Computed values

Within MS1, substitutional zirconium on the hafnium site (site 1 of 3) in Hf6TiN7 (I4/mmm) (16.7% Zr) is found to have a density of states within about 0.4 eV of the Fermi level of 0.326 states/eV per atom. Within vdW-DF2, TiO (P-62m) is found to have a density of states within about 0.4 eV of the Fermi level of 0.248 states/eV per atom. Within rev-vdW-DF2, Sr substituting for Ti in Heusler TiCo2Al (Fm-3m) (1 in 8) is found to have a density of states within about 0.4 eV of the Fermi level of 0.630 states/eV per atom, a spin polarisation near the Fermi level of 27.19 %, a net spin moment of the cell of 5.342 μB and a largest spin moment on one atom of 0.423 μB. Substitutional zirconium on the uranium site in UWB4 (Cmmm) (1 in 4) was studied in DFT-PBEsol, where its density of states within about 0.4 eV of the Fermi level equals 0.687 states/eV per atom, its spin polarisation near the Fermi level equals 7.03 % and its largest spin moment on one atom equals 0.318 μB.